compound; symmetry; system; theory; remark; result
amorphous Si₃N₄ with surface densities of 4.3 NH₂ and 4.3 NH per nm²; -; reaction N-H* + GeCl4 → N-GeCl3* + HCl, 10 Pa gas pressure, 1.16 nm² cell; transition-state theory on optB88-vdW//r2SCAN+rVV10; "r2SCAN+rVV10 missed its lab check on sticking probabilities; includes a surface proton's move; its edge-sharing tetrahedra may be unusually reactive; one patch of a glass that a learned potential made; the slab has a lower form"; "Arrhenius activation energy Ea with the adsorbed state as initial state, T = 250 °C 0.70 eV; decadic logarithm of the rate coefficient in s⁻¹ for reaction out of the adsorbed state at 250 °C 5.3"
silicon (space group Fd-3m) substitutionally doped with boron to 3.9×10²⁰ atoms/cm³ (0.781 atomic percent); -; non-SOC calculation, ordered array of neutral impurities, host at its undoped r2SCAN lattice constants; r²SCAN; the same calculation in HSE06 missed its lab check; "optical effective mass of holes m*_opt 0.345 m₀; unscreened plasma energy ħω_p 1.24 eV"
surface reaction CHCCHCHC_ads → CCHCHC_ads + CH_ads over Ir(111); -; -; RPBE//rev-vdW-DF2; not checked against measurements; ΔrE for separately adsorbed species -0.27 eV
a-InGaZnO₄ (cooling rate 3 K/ps); -; O atom (bonded to 1 In, 1 Ga and 2 Zn at 1.88 to 2.29 Å), defect-free, melt-quenched sample 5; r2SCAN with semicore states; "such values missed their lab check; a learned potential made the glass"; C_Q(¹⁷O) -2.34 MHz
AlMe2(OiPr) adsorbed on amorphous SiO2 with 4.1 OH per nm²; -; adsorbed as the whole molecule, 0.69 per square nanometre; RPBE-D3//r2SCAN+rVV10; "the same calculation in r2SCAN+rVV10 missed its lab check; one small patch, and a learned potential made the glass; counts from the monomer, though the vapour can be largely dimers; the surface is metastable, as it has a lower form; at best metastable, as a reacted form is lower in r2SCAN+rVV10"; adsorption energy (negative if bound) -1.48 eV
K adsorbed on free-standing single-layer 2H-MoSe₂; -; -; r2SCAN+rVV10; "depends on the cell's size; a carrier spreads over the cell; not checked against measurements"; binding energy of the free neutral atom to the sheet (positive if bound) 1.72 eV
Ta2AlC; P63/mmc; interstitial H, most stable site, H taken from H2 gas; RPBE on rescaled r2SCAN geometries; not checked against measurements; "E_sol (no ZPE) 0.54 eV; ΔE_sol (with r2SCAN ZPE correction) 0.57 eV"
clean tungsten (110) surface; -; "reaction BuNH2 → C4H10N* + H* (by C-H scission; BuNH2 = butylamine), A = 1.13 nm² per cell"; optB88-vdW//r2SCAN+rVV10; not checked against measurements; E(adsorbed products) − E(separated reactants), with the surface annealed -1.98 eV
gas-phase dissociation GaMe2(SiH3) → GaMe2 + SiH3; -; -; PBE0-D3(BJ)//ωB97X-D3(BJ); not checked against measurements; ΔE_diss(0 K) 2.88 eV
pre-reaction complex of the gas-phase reaction SiCl₃(CH₂CH₂CH₃) + Si(OOH)(OSiH₃)₃ → Si(OSiH₃)₃(OOSiCl₂(CH₂CH₂CH₃)) + HCl; -; "singlet; second reactant: a molecular model of a hydroperoxide; surface modeled: silica"; PBE0-D3(BJ)//ωB97X-D3(BJ); not checked against measurements; enthalpy change from the free reactants at 298 K -26.5 kJ/mol
amorphous phase of In-Ga-Zn-O with 1:3:2 cation stoichiometry; -; O atom (bonded to 3 Ga and 1 Zn at 1.88 to 2.21 Å), defect-free, melt-quenched sample 7; r2SCAN with semicore states; "such values missed their lab check; a learned potential made the glass"; C_Q(¹⁷O) -2.43 MHz
intermediate in the aqueous oxidation of the Si-Si bond of SiF-Si across the dimer of a nine-atom cage cut from Si(100) and capped with H (a cluster model of silicon) by H2O2; -; "3 further explicit waters, etchant at 1 mol/L, multistep oxidation; at this point: adduct"; B3LYP-D4/C-PCM; -; "Si–Si distance to the leaving group 2.530 Å; new Si–O bond length 1.773 Å; new bond–leaving group bond angle 79 degrees"
copper dialuminide; I4/mcm; N interstitial migration; PBEsol on rescaled r2SCAN geometries; not checked against measurements; "migration energy Em along [001] excluding zero-point energy 1.56 eV; migration energy Em along [001] including r2SCAN ZPE 1.52 eV"
first-formed intermediate in the aqueous reaction of HCl with the GeO₂ model cluster GeCl₂(OH)-OGeH₃ that cleaves the germanium–oxygen bond; -; "3 further explicit waters, etchant at 1 mol/L, its parts already together, associative path; at this point: adduct"; B3LYP-D4/C-PCM; -; Ge–O distance to the leaving group 1.789 Å
ordered In₀.₁₂₅Al₀.₈₇₅N; Cm; Si interstitial (Siᵢ), chemically ordered alloy, μ_Si − μ_Si(element) = -2.71 eV; r2SCAN with HSE06 band edges; "a lower state may be missing; not converged with the cell's size; an unsure finite-size correction; not checked against measurements"; "defect formation energy at the valence band maximum (q = +3) 1.94 eV; defect formation energy at the valence band maximum (q = +2) 3.94 eV"
the gas-phase reaction SnMe3(OEt) → SnHMe3 + MeCHO; -; -; ωB97M(2)//PBE0-D3(BJ); not checked against measurements; enthalpy of reaction at 298 K 95.1 kJ/mol